First-principles data

## rhombohedral BaRh2Zn [R3m], neutral zinc vacancy (VZn), 32-site supercell, all Δμ = 0 relative to the elemental phases
HSE06 results
remark: doubtful: it includes the strain energy of another functional's geometry
defect formation energy: 2.20 eV

## Zr5Ga2Sb [Fmmm], neutral Ga interstitial, 32-atom cell, from the pure elements
PBEsol results
defect formation energy: 1.18 eV

## trigonal VW2TaS8 [P3m1], neutral sulfur vacancy (Vac(S)) (site 2 of 8), 36-site supercell, all Δμ = 0 relative to the elemental phases
PET-OMat-S (machine-learned potential) results
remark: doubtful: it includes the strain energy of another functional's geometry
defect formation energy: 1.38 eV

## H4MnO2Cl2 [C2/m], neutral H vacancy, 36-atom cell, from the pure elements
r2SCAN results
remark: not the ground state
defect formation energy: 1.65 eV

## tetragonal Ba4Sr5Ir [I4/mmm], neutral iridium interstitial (Ir(i)), 30-site supercell, all Δμ = 0 relative to the elemental phases
PBEsol results
defect formation energy: -0.10 eV

## tetragonal PdCu2In [P4/mmm], neutral palladium on the indium site (PdIn), 32-site supercell, all Δμ = 0 relative to the elemental phases
r2SCAN results
remark: doubtful
defect formation energy: -0.01 eV

## monoclinic Sc3Cu7Zn2 [C2/m], neutral copper vacancy (VCu) (7-fold site), 36-site supercell, all Δμ = 0 relative to the elemental phases
PET-MAD-S 1.6 (machine-learned potential) results
defect formation energy: 1.36 eV

## rhombohedral Y3Sc4N7 [R-3m], neutral yttrium vacancy (VY) (site 1 of 2), 42-site supercell, all Δμ = 0 relative to the elemental phases
r2SCAN+D3(BJ) results
defect formation energy: 9.42 eV

## monoclinic SnGe11 [Pm], neutral germanium vacancy (VGe) (site 11 of 11), supercell size: 24 atoms, chemical potential limit: Sn-rich
SevenNet-l3i5 (machine-learned potential) results
defect formation energy: 1.50 eV

## hexagonal SrCu3Ge2 [P63/mmc], neutral copper vacancy (VCu) (7-fold site), 36-site supercell, all Δμ = 0 relative to the elemental phases
HSE06 results
remark: doubtful: it includes the strain energy of another functional's geometry
defect formation energy: 0.69 eV

## tetragonal Ba4GeP [P4/mmm], neutral germanium vacancy (VGe), 24-site supercell, all Δμ = 0 relative to the elemental phases
PBEsol results
defect formation energy: 2.11 eV

## tetragonal TiMoCu [P4/nmm], neutral molybdenum on the copper site (MoCu), 24-site supercell, all Δμ = 0 relative to the elemental phases
LDA results
remark: doubtful: it includes the strain energy of another functional's geometry
defect formation energy: 0.91 eV

## tetragonal AgIn2Ga9 [P4/mmm], neutral gallium vacancy (VGa) (site 2 of 4), 24-site supercell, all Δμ = 0 relative to the elemental phases
r2SCAN-L results
remark: doubtful: it includes the strain energy of another functional's geometry
defect formation energy: -0.31 eV

## YAgPd6O8 [Pm-3], neutral Pd interstitial, 32-atom cell, from the pure elements
LDA results
remark: doubtful: it includes the strain energy of another functional's geometry
defect formation energy: 2.12 eV

## orthorhombic Ti3SnC [Cmcm], neutral tin on the carbon site (SnC), 30-site supercell, all Δμ = 0 relative to the elemental phases
PBEsol results
defect formation energy: 6.38 eV

## cubic V6AlSn [Pm-3], neutral tin vacancy (Vac(Sn)), 32-site supercell, all Δμ = 0 relative to the elemental phases
LDA results
remark: doubtful: it includes the strain energy of another functional's geometry
defect formation energy: 4.31 eV

## Zr2TiTe6, neutral tellurium vacancy (VTe) (next to 2 Ti and 1 Zr) in a sheet, 27-site supercell, all Δμ = 0 relative to the elemental phases
PET-OMat-S (machine-learned potential) results
defect formation energy: 1.68 eV

## ScTi2Ru3 [P4/mmm], neutral Ti-on-Ru antisite (next to 6 Ru, 4 Sc and 4 Ti), 54-atom cell, from the pure elements
optB88-vdW results
remark: doubtful: it includes the strain energy of another functional's geometry
defect formation energy: 2.21 eV

## monoclinic MnFeSi2 [P21], neutral silicon on the iron site (SiFe), 32-site supercell, all Δμ = 0 relative to the elemental phases
PBEsol results
defect formation energy: 1.60 eV

## rhombohedral Pt3NiCuAl3 [R3], neutral platinum on the aluminum site (PtAl), 32-site supercell, all Δμ = 0 relative to the elemental phases
r2SCAN results
defect formation energy: 1.69 eV

## triclinic Ag7Al3 [P1], neutral aluminum vacancy (VAl) (site 3 of 3), supercell size: 30 atoms, chemical potential limit: Al-rich
r2SCAN results
defect formation energy: 0.65 eV

## monoclinic Ti3GeO8 [P2], neutral titanium vacancy (VTi) (site 1 of 3), 24-site supercell, all Δμ = 0 relative to the elemental phases
PBEsol results
defect formation energy: 15.34 eV

## AuCuSn2 [P1], neutral Sn-on-Cu antisite (site 1 of 3), 24-atom cell, from the pure elements
PET-MAD-S 1.6 (machine-learned potential) results
defect formation energy: 0.73 eV

## trigonal Hg3Zn5S3Se5 [P3m1], neutral sulfur vacancy (VS) (site 3 of 3), 48-site supercell, all Δμ = 0 relative to the elemental phases
HSE06 results
defect formation energy: 1.98 eV

## tetragonal MgTl2SnTe4 [I-42m], neutral tin vacancy (VSn), 32-site supercell, all Δμ = 0 relative to the elemental phases
MS-B86bl results
remark: doubtful: it includes the strain energy of another functional's geometry
defect formation energy: 1.96 eV

## hexagonal ZrPtSi [P63mc], neutral silicon vacancy (VSi), 36-site supercell, all Δμ = 0 relative to the elemental phases
r2SCAN+SOC results
remark: doubtful: it includes the strain energy of another functional's geometry
defect formation energy: 2.79 eV

## Hf3Zr3CN5 [Pmm2], neutral N vacancy (site 4 of 5), 24-atom cell, from the pure elements
r2SCAN results
defect formation energy: 3.65 eV

## hexagonal V4AuSiC2 [P-6m2], neutral silicon on the gold site (Si(Au)), 32-site supercell, all Δμ = 0 relative to the elemental phases
PBEsol results
defect formation energy: -0.34 eV

## tetragonal CdHg6ZnSe8 [P-42m], neutral mercury on the selenium site (HgSe) (next to 3 Hg and 1 Zn), 32-site supercell, all Δμ = 0 relative to the elemental phases
r2SCAN results
defect formation energy: 1.75 eV

## Mo4S2Se3Te3 [P1], neutral Mo vacancy (next to 2 S, 1 Se and 3 Te), 24-atom cell, from the pure elements
r2SCAN+rVV10+SOC results
remark: doubtful: it includes the strain energy of another functional's geometry
defect formation energy: 4.03 eV

## hexagonal VSe2 [P63/mmc], neutral nitrogen interstitial (N(i)), supercell size: 36 atoms, chemical potential limit: V-rich
SevenNet-0 (machine-learned potential) results
remark: doubtful: it includes the strain energy of another functional's geometry
defect formation energy: 1.41 eV

## tetragonal Zn2PBr [I-42d], neutral hydrogen interstitial (H(i)), 32-site supercell, all Δμ = 0 relative to the elemental phases
MACE-MPA-0+D3(BJ) (machine-learned potential) results
defect formation energy: 0.82 eV